Simulation summary

crystal, case, theory, remark, "avg. ICOHP (N–Si back bonds, intact), before modification, surface N binding 1 added H [eV]", "back-bond strength as mean ICOHP after modification, intact N–Si bonds of surface N bonded to 1 added H [eV]"
1.3 nm⁻² HF adsorbed on β-Si₃N₄(0001) with 6.0 nm⁻² OH and 6.0 nm⁻² NH, surface area of 1.50 nm² per cell, r²SCAN+rVV10, "a rebuilt layer, which a real surface needn't reach; from a provisional projection; the starting surface has a lower form", -8.23, -8.47